Simulation summary

SCAN predicts that Bi_S in molybdenite (MoS2) in P63/mmc, hexagonal (+3.6% biaxial strain in the (0001) plane, 1/16 doping) (remark: doubtful: the moment doesn't fit the electron count, so bands are partly filled on this k-mesh) has a total magnetic moment per cell of 0.812 Bohr magnetons and a largest local spin magnetic moment μ_spin of 0.187 Bohr magnetons.

PBE gives Cd4ZnTe5 in Imm2 a hole effective mass (harmonic mean over directions) of 0.159 mₑ.

PBE+D3 predicts that wurtzite MgTe in P63mc, hexagonal has a calculated min. direct gap of 2.495 eV. In the lab, MgTe (P63mc) shows a band gap of 3.49 eV (β, wurtzite, direct).

r2SCAN predicts that Se_S^0 in ordered ZnS0.5Se0.5 in P-4m2, tetragonal (32 atoms per supercell) has a calculated largest energy gap near the Fermi level of 2.176 eV and a calculated HOMO-LUMO energy gap ΔE_HL of 2.176 eV.